r²SCAN+rVV10 run on LaFeCN in P4/nmm finished: density of electronic states g(E) within roughly 0.2 eV on either side of the Fermi level = 0.382 states/eV per atom
PET-OMat-S (machine-learned potential) run on La5Ag4Sn(101) in P4/mmm, thickness t = 14.6 Å finished: surface energy γ = 0.78 J/m2
PET-OMAD-S (machine-learned potential) run on PtPd6Au in P4/mmm, neutral Pd vacancy (next to 4 Au and 8 Pd), 32-atom cell, from the pure elements finished: ΔEf = 1.24 eV
DFT-r2SCAN run on Sc2Mn2CSi2 in I4/mmm finished: spin polarization near the Fermi level = 4.23 %, maximum atom-resolved spin moment = 1.009 μ_B
DFT-r2SCAN run on VSn3S8 in R-3m, neutral tin-on-sulfur antisite (Sn_S) (next to 2 Sn and 1 V), pure-element reservoirs, 24-atom supercell (remark: doubtful: the reference from which the result counts may be unsound) finished: ΔEf = -0.12 eV
PET-OMat-S (machine-learned potential) run on Ba4Sr2Ca3 in C2/m finished: Voigt–Reuss–Hill shear modulus = 7.73 GPa, Hill-averaged Young's modulus = 18.58 GPa, Poisson's ratio from the Hill-averaged bulk and shear moduli = 0.201, vL (polycrystal) = 2.683 km/s, S-wave velocity of the polycrystalline material = 1.641 km/s, θD from elastic constants = 142.5 K
DFT-HSE06 run on BaSn2O3 in C2, neutral Ba vacancy (4-fold site), 36-atom cell finished: calculated largest Eg near the Fermi energy = 1.844 eV, calculated E_gap (HOMO-LUMO) = 0.000 eV
DFT-PBEsol run on VCr3 in P4/mmm, neutral interstitial oxygen (O_i), supercell size: 32 atoms, chemical potential limit: V-rich finished: ΔEf = -1.11 eV